crystal	space group	case	theory	remark	principal ¹⁷O hyperfine value (smallest in size) [MHz]	principal ¹⁷O hyperfine value (middle in size) [MHz]	principal ¹⁷O hyperfine value (largest in size) [MHz]	core-polarization part of the isotropic ¹⁷O hyperfine coupling [MHz]
tetragonal TiSrO3	I4/mcm	Cr-for-Ti substitution, charge 0, spin 1, about C1 symmetry, nucleus: O with 1 Ti at 1.89 Å, 1 Cr at 1.97 Å and 2 Sr at 2.69 to 2.70 Å, 1.97 Å from the atom with the most spin	HSE	some of the distortion may be the host's own	-0.05	0.55	5.14	0.91
theta-Al2O3	-	H interstitial adjacent to a Hf-for-Al substitution, charge -1, spin 1/2, on the Al site with 6 O at a mean 1.93 Å, about Cs symmetry, nucleus: O with 3 Al at 1.86 to 1.94 Å and 1 Hf at 2.10 Å, 2.1 Å from the atom with the most spin	HSE	-	-43.3	-43.8	-78.3	6.60
ordered Hf0.5Zr0.5O2	Pc	Zn-for-Hf substitution, polar orthorhombic phase, Hf and Zr in alternate (001) planes, charge -1, spin 1/2, about C1 symmetry, nucleus: O with 1 Hf at 2.00 Å, 1 Zr at 2.09 Å and 1 Zn at 2.16 Å, 2.68 Å from the atom with the most spin	HSE	this charge is never the stable one	0.18	0.37	-18.8	5.10
monoclinic ZrO2	P2_1/c	O vacancy adjacent to a Sc-for-Zr substitution, charge 0, spin 1/2, on the O site with 3 Zr at a mean 2.09 Å, about C1 symmetry, nucleus: O with 2 Zr at 2.03 to 2.06 Å and 1 Sc at 2.13 Å, 3.62 Å from the atom with the most spin	HSE	-	-6.79	-6.89	-13.4	1.54
HfO2	Pca21	Al on Hf's site next to Y on Hf's site, charge -1, spin 1/2, about C1 symmetry, nucleus: O with 2 Hf at 2.05 to 2.09 Å and 1 Y at 2.13 Å, 2.93 Å from the atom with the most spin	HSE	this charge is never the stable one; the electron may be partly the host's own	-0.24	-0.34	-10.0	2.52
rock salt MgO	-	Hf-for-Mg substitution, charge 0, spin 1, about C2h symmetry, nucleus: O with 5 Mg at 2.03 to 2.18 Å and 1 Hf at 2.21 Å, 2.21 Å from the atom with the most spin, mean of 2 alike	HSE	-	-5.31	-9.56	-14.2	2.18
cubic Y2O3	Ia-3	Al on Y's site next to a vacancy of O, charge -1, spin 1/2, on the Y site with 6 O at a mean 2.28 Å, about C1 symmetry, nucleus: O with 4 Y at 2.25 to 2.34 Å, 4.35 Å from the atom with the most spin	HSE	-	-5.58	-5.78	-9.73	0.85
beta-Ga2O3	C2/m	Cd-for-Ga substitution, charge 0, spin 1/2, on the Ga site with 6 O at a mean 2.00 Å, about C1 symmetry, nucleus: O with 2 Ga at 1.81 to 1.90 Å and 1 Cd at 2.17 Å, 3.42 Å from the atom with the most spin	HSE	-	4.18	4.29	-23.8	7.85